According to hybrid DFT (HSE06), a Ga substitutional neighboring interstitial Fe (Ga(Si)–Feᵢ) in Si-I (charge 0, spin 3/2, about C3v symmetry, nucleus: Fe with 9 Si at 2.44 to 2.80 Å and 1 Ga at 2.49 Å, part of the defect and with the most spin) (remark: transition-metal guests' couplings missed their lab check; the orbital term is left out, and may be large) has an isotropic ⁵⁷Fe hyperfine coupling constant A_iso of -14.6 MHz and an iron-57 axial hyperfine constant (A∥ − A_iso)/2 of 3.14 MHz. According to PBEsol on HSE06 geometries, Fe on the Si site (Fe(Si)) in beta-Si₃N₄ (space group P6₃/m, no. 176) (charge +1, spin 5/2, about Cs symmetry, nucleus: Fe with 4 N at 1.84 to 2.00 Å, part of the defect and with the most spin) (remark: transition-metal guests' couplings missed their lab check; a state with opposed spins is lower; not HSE06's ground state; not a gapped ground state in this method; the orbital term is left out, and may be large) has an isotropic ⁵⁷Fe hyperfine coupling constant A_iso of -7.79 MHz and an iron-57 axial hyperfine constant (A∥ − A_iso)/2 of -2.80 MHz. At the DD-PBE0 on HSE06 geometries level, Fe on Si's site in 4H-SiC (space group P63mc) (4H polytype, charge +1, spin 3/2, on the hexagonal site of Si, about C3v symmetry, nucleus: Fe with 4 C at 1.94 to 1.95 Å, part of the defect and with the most spin) (remark: transition-metal guests' couplings missed their lab check; the ground state is unsure; the orbital term is left out, and may be large) shows an isotropic ⁵⁷Fe hyperfine coupling constant A_iso of -8.57 MHz and an iron-57 axial hyperfine constant (A∥ − A_iso)/2 of 3.49 MHz.